{"formula": "rhombohedral AuInSn2", "sg": "#160", "xc": "DFT (r2SCAN)", "volume [Å³/atom]": 26.6}